First-principles data

## ordered Mg₀.₅Cd₀.₅S₀.₇₅Se₀.₂₅ in P3m1, no. 156
PET-OMat-S (machine-learned potential) results
K0: 51 GPa

## ScCu₅ in P6/mmm, no. 191
SevenNet-0 (machine-learned potential) results
lowest optical phonon frequency at Γ (imaginary shown as negative): -47.31 cm⁻¹